First-principles data

rutile tin dioxide [P4_2/mnm], Cu_Sn, charge 0, spin 3/2, about C2v symmetry, nucleus: Sn with 6 O at 2.05 to 2.08 Å, 3.58 Å from the atom with the most spin, mean of 2 alike by HSE (remark: the ground state is unsure; the isotropic part lacks core polarization) → smallest-magnitude principal value of the ¹¹⁹Sn hyperfine tensor 10.6 MHz, intermediate-magnitude principal value of the ¹¹⁹Sn hyperfine tensor 16.2 MHz, largest-magnitude principal value of the ¹¹⁹Sn hyperfine tensor 16.2 MHz